When a vacancy on the Ga site near the interface of Al<sub>2</sub>SiO<sub>5</sub> and GaN (0001) (6.1 Å into the GaN from interface 1, the Ga face, (0001), of GaN against Al2SiO5, at a site bonded to 4 N) is calculated with HSE06 hybrid DFT (remark: one site in one model; this method missed its lab check), the isotropic hyperfine coupling constant A<sub>iso</sub> of the 14N nucleus with the most spin density, charge state -1 is 18.9 MHz.

We ran HSE06 hybrid DFT on N on O's site with added H near the interface of amorphous Al2O3 on amorphous In3GaZn2O8 (6.9 Å into the amorphous In3GaZn2O8 from interface 1) (remark: one site in one model; this method missed its lab check) and found that its isotropic hyperfine coupling constant A<sub>iso</sub> of the 14N nucleus with the most spin density, charge state +1 is 22.0 MHz.